{"formula": "Si (001) (2×1 phase, H-capped elsewhere)", "case": "band of the symmetric Si-H stretch of SiH3 bonded to Si (one mode per cell) at the reacting site after the step SiH3Cl(g) → SiH3* + Cl* (at the two atoms of one dimer (bare Si and bare Si)), 2.4 nm² cell", "xc": "rev-vdW-DF2", "remark": "the product may have lower forms", "wave number (harmonic) [cm^-1]": 2129}
{"formula": "β-Si3N4(0001) with surface densities of 6.0 nm⁻² for NH2 and 6.0 nm⁻² for NH", "case": "band of the bend of CH bonded to two C (mixed with the C-C stretch of CH bonded to two C; the highest in wavenumber of 9 such; one mode per cell) at the reacting site after the step N-H* + SiPh(OMe)3 → N-SiPh(OMe)2* + MeOH, 1.5 nm² cell", "xc": "r2SCAN+rVV10", "remark": "such values missed their lab check in r2SCAN+rVV10; the product may have lower forms", "wave number (harmonic) [cm^-1]": 1511, "harmonic wavenumber ν̃ of the deuterated analogue (D instead of H) [cm^-1]": 1376}
{"formula": "Ru(0001) with no preadsorbed species", "case": "gain peak (mostly the umbrella of CH3 bonded to Si) in the infrared difference spectrum (after less before, reacting groups only, field normal to the surface, 20 cm-1 line width) of the step SiHMe3 → SiMe3* + H*, 1.0 nm² cell", "xc": "r2SCAN+rVV10", "remark": "such values missed their lab check in r2SCAN+rVV10; the product may have lower forms", "wave number (harmonic) [cm^-1]": 1240}
{"formula": "hydroxylated m-HfO2(-111) (2.3 terminal OH and 2.3 μ-OH per nm²)", "case": "band of the rock of CH3 bonded to Si (the higher in wavenumber of 2 such; 3 modes per cell) at the reacting site after the step O-H* + SiMe3(NMe2) → O-SiMe3* + HNMe2, 1.3 nm² cell", "xc": "rev-vdW-DF2", "remark": "such values missed their lab check in r2SCAN+rVV10; the product may have lower forms", "intensity-weighted average harmonic wavenumber [cm^-1]": 828}
{"formula": "Ir(111) with no preadsorbed species", "case": "band of the skeletal bend at B bonded to two F and Ir (mixed with the Ir-B stretch of B bonded to two F and Ir; symmetric B-F stretch of F bonded to B; the higher in wavenumber of 2 such; one mode per cell) at the reacting site before the step F* + BF2* → BF3 (earlier: BF3 dissociates at its bond to F), 1.0 nm² cell", "xc": "r2SCAN+rVV10", "remark": "such values missed their lab check in r2SCAN+rVV10", "wave number (harmonic) [cm^-1]": 580}
{"formula": "amorphous SiO2 surface with 4.1 OH groups per nm²", "case": "band of the antisymmetric Si-O stretch of O bonded to two Si (one mode per cell) at the reacting site before the step O-H* + O-SiH3* → (O)2SiH2* + H2 (earlier: SiH3(NiPr2) binds at O-H and loses NiPr2 as HNiPr2), 1.5 nm² cell", "xc": "r2SCAN+rVV10", "remark": "such values missed their lab check in r2SCAN+rVV10; one small patch, and a learned potential made the glass", "wave number (harmonic) [cm^-1]": 1076, "harmonic wavenumber ν̃ of the deuterated analogue (D instead of H) [cm^-1]": 1068}
{"formula": "theta-alumina", "case": "interstitial H, charge -1, Cs symmetry, local vibrational mode: the 2nd highest of 3", "xc": "PBEsol at r2SCAN's lattice", "wave number within the harmonic approximation [cm^-1]": 1732}
{"formula": "bare Mo(110)", "case": "band of the N-H stretch of NH bonded to C and two Mo (one mode per cell) at the reacting site after the step aniline → NHPh* + H* (aniline dissociates at a bond to H), 1.1 nm² cell", "xc": "r2SCAN+rVV10", "remark": "such values missed their lab check in r2SCAN+rVV10; the product may have lower forms", "wave number (harmonic) [cm^-1]": 3398, "anharmonic frequency (Morse estimate) [cm^-1]": 3221, "harmonic wavenumber ν̃ of the deuterated analogue (D instead of H) [cm^-1]": 2485}
{"formula": "H:Si0.5Ge0.5(100)-2×1 with both atoms of every dimer singly H-terminated", "case": "band of the symmetric N-C stretch of CH3 bonded to N (3 modes per cell) at the reacting site after the step Si-H* + Hf(NMe2)4 → Si-Hf(NMe2)3* + HNMe2, 1.2 nm² cell", "xc": "rev-vdW-DF2", "remark": "one random arrangement of the alloy; the product may have lower forms", "intensity-weighted average harmonic wavenumber [cm^-1]": 935}
{"formula": "4H-silicon carbide", "sg": "P63mc, hexagonal", "case": "Mg-Si pair (Mg_Si–Si_C), 4H polytype, charge -1, C3v symmetry, local vibrational mode: the 2nd highest of 4, mostly of atoms other than the defect's Mg, 2-fold degenerate, in a phonon gap", "xc": "HSE06 at r2SCAN's lattice", "remark": "its lab check passed, but had no case like this", "wave number within the harmonic approximation [cm^-1]": 711}
{"formula": "Ge(100)-(2×1) with 0.5 ML SH and 0.5 ML H (one of each on every dimer, SH all on one side of the row)", "case": "band of the antisymmetric deformation of CH3 bonded to Si (6 modes per cell) at the reacting site after the step S-H* + SiMe3(NMe2) → S-SiMe3* + HNMe2, 1.3 nm² cell", "xc": "rev-vdW-DF2", "remark": "the product may have lower forms", "intensity-weighted average harmonic wavenumber [cm^-1]": 1395}
{"formula": "bixbyite indium oxide", "case": "C-F pair (C_O–F_O), charge -1, C1 symmetry, local vibrational mode: the 2nd highest of 3", "xc": "r²SCAN", "remark": "its lab check passed, but had no case like this; may lie within the host's longitudinal optical band", "wave number within the harmonic approximation [cm^-1]": 663, "harmonic frequency with ¹³C substituted for ¹²C at the defect C atom [cm^-1]": 651, "harmonic vibrational wavenumber after ¹⁶O → ¹⁸O isotopic substitution of one O atom near the defect [cm^-1]": 657}
{"formula": "wurtzite gallium nitride", "case": "Mn-Be pair (Mn_Ga–Be_i), charge +1, Cs symmetry, local vibrational mode: the 5th highest of 7, in a phonon gap", "xc": "r²SCAN", "remark": "its lab check passed, but had no case like this", "wave number within the harmonic approximation [cm^-1]": 477, "ν̃_harm (¹⁴N → ¹⁵N at an N 1.73 Å from the defect Be) [cm^-1]": 474}
{"formula": "amorphous InGaZnO4 surface with 6.9 OH groups per nm²", "case": "band of the bend of OH bonded to Ga and Ti (the lower in wavenumber of 2 such; one mode per cell) at the reacting site after the step O-H* + TiCl4 → O-TiCl3* + HCl, 1.2 nm² cell", "xc": "rev-vdW-DF2", "remark": "such values missed their lab check in r2SCAN+rVV10; one small patch, and a learned potential made the glass; the product may have lower forms", "wave number (harmonic) [cm^-1]": 562}